Task: estimate the DD-r2SCAN result for an O–Si defect pair (O$_\text{C}$–Si$_\text{C}$) in 4H-SiC in P6$_{3}$mc, hexagonal (lowest-energy configuration for each charge state) (remark: not checked against measurements).
Answer: algebraically smallest eigenvalue of P$_{ij}$, the elastic dipole tensor, in the 0 charge state (positive if the crystal expands) 8.8 eV, middle principal value of the elastic dipole tensor P$_{ij}$ at q = 0 (positive = expands the crystal) 25.3 eV and elastic dipole tensor, max. principal value (q = 0, > 0 for expansion) 41.1 eV

Q: What does r²SCAN give for an In–Mg defect pair (In$_\text{Hf}$–Mg$_\text{Hf}$) in m-HfO$_{2}$ (lowest-energy configuration for each charge state) (remark: not checked against measurements)?
A: The lowest diagonal component of the elastic dipole tensor in its principal axes, for charge state -1 and a Fermi level at the valence band edge (positive if it swells the crystal) is -3.0 eV, the intermediate principal component of the defect elastic dipole in charge state -1, Fermi energy at the valence-band maximum, positive for a defect that expands the host is 2.9 eV and the largest principal value of the elastic dipole tensor in charge state -1 with the Fermi level at the VBM (positive for lattice expansion) is 11.4 eV.

Task: estimate the HSE06 result for B on Al's site next to Ca on Al's site in wurtzite AlN in P63mc (in its lowest form at each charge) (remark: not checked against measurements).
Answer: algebraically smallest eigenvalue of P$_{ij}$, the elastic dipole tensor, in the 0 charge state (positive if the crystal expands) 6.6 eV, middle principal value of the elastic dipole tensor P$_{ij}$ at q = 0 (positive = expands the crystal) 7.0 eV and elastic dipole tensor, max. principal value (q = 0, > 0 for expansion) 20.4 eV

Q: What does DD-r2SCAN give for Cr incorporated on the Ga sublattice in cubic GaP (lowest-energy configuration for each charge state) (remark: not checked against measurements)?
A: The algebraically smallest eigenvalue of P$_{ij}$, the elastic dipole tensor, in the 0 charge state (positive if the crystal expands) is -2.1 eV, the middle principal value of the elastic dipole tensor P$_{ij}$ at q = 0 (positive = expands the crystal) is -1.7 eV and the elastic dipole tensor, max. principal value (q = 0, > 0 for expansion) is 4.9 eV.